Simulation summary

We ran PBEsol on the WTaSi4(010) surface in No. 65 (4.0 Å film) and found that its surface energy γ is 2.52 J/m2. When stishovite (SiO2) in P42/mnm is calculated with PBE, the lattice parameter along the a axis is 4.234 Å and the c is 2.693 Å. In the lab, it shows a = 4.18, c = 2.67 Å (stishovite, 298 K). We ran PBE on ordered Cd0.25Hg0.75Se0.25Te0.75 in No. 8 and found that its formation enthalpy is -0.24 eV atom⁻¹. We ran PBEsol on N substituting for O in rutile GeO2 in P42/mnm (1 in 16) and found that its total magnetic moment per cell is 0.999 Bohr magnetons and its maximum atom-resolved spin moment is 0.563 Bohr magnetons. We ran PBEsol on NiPdSi2 in Pmn21 and found that its lowest optical phonon frequency at Γ (imaginary shown as negative) is 110.5 cm⁻¹. We ran PBE on the (110) surface of HfSnO4 in I41/amd (9.6 Å film) and found that its calculated E_g is 1.91 eV. We ran PBE+D3(BJ) on a freestanding sheet of Bi2SbAsSeTe5 in No. 6 (2 layers) and found that its energy of cleavage is 0.46 J/m2. We ran PBEsol on the ZrAs2(010) surface in No. 62 (5.5 Å film) and found that its density of electronic states g(E) within roughly 0.2 eV on either side of the Fermi level is 0.481 states/eV per atom.